{"compound": "a 3-layer stack of MoS2 in AbA BcB CbC stacking", "system": "sites lettered from the bottom, anions in capitals", "method": "HSE06 on r2SCAN+rVV10 geometries", "remark": "not checked against measurements", "change in average atomic-site electrostatic potential from layer 1 to layer 2 (numbered from the bottom up) [mV]": -43.9, "change in average atomic-site electrostatic potential from layer 2 to layer 3 (numbered from the bottom up) [mV]": -7.1}
{"compound": "4-layer stack of BN in Ab Bc Ca Ac stacking", "system": "site order: bottom to top, uppercase = anion", "method": "r2SCAN+rVV10", "remark": "not checked against measurements", "change in average atomic-site electrostatic potential from layer 1 to layer 2 (numbered from the bottom up) [mV]": 142.7, "2D electron density gained by layer 2 from layer 1 beneath it [×10¹² cm⁻²]": -3.26, "change in average atomic-site electrostatic potential from layer 2 to layer 3 (numbered from the bottom up) [mV]": 122.6, "2D electron density gained by layer 3 from layer 2 beneath it [×10¹² cm⁻²]": -3.20, "change in average atomic-site electrostatic potential from layer 3 to layer 4 (numbered from the bottom up) [mV]": -22.1, "2D electron density gained by layer 4 from layer 3 beneath it [×10¹² cm⁻²]": 0.17}
{"compound": "4L-WS2 (AbA CaC AbA BcB)", "system": "site order: bottom to top, uppercase = anion", "method": "rev-vdW-DF2", "remark": "not checked against measurements", "change in average atomic-site electrostatic potential from layer 1 to layer 2 (numbered from the bottom up) [mV]": 68.4, "change in average atomic-site electrostatic potential from layer 2 to layer 3 (numbered from the bottom up) [mV]": -60.8, "change in average atomic-site electrostatic potential from layer 3 to layer 4 (numbered from the bottom up) [mV]": -68.8}
{"compound": "6-layer WSe2 with AbA BcB CaC AbA BcB CaC stacking", "system": "site order: bottom to top, uppercase = anion", "method": "rev-vdW-DF2 with spin-orbit coupling", "remark": "not checked against measurements", "change in average atomic-site electrostatic potential from layer 1 to layer 2 (numbered from the bottom up) [mV]": -42.5, "change in average atomic-site electrostatic potential from layer 2 to layer 3 (numbered from the bottom up) [mV]": -53.0, "change in average atomic-site electrostatic potential from layer 3 to layer 4 (numbered from the bottom up) [mV]": -53.0, "change in average atomic-site electrostatic potential from layer 4 to layer 5 (numbered from the bottom up) [mV]": -53.1, "change in average atomic-site electrostatic potential from layer 5 to layer 6 (numbered from the bottom up) [mV]": -61.4}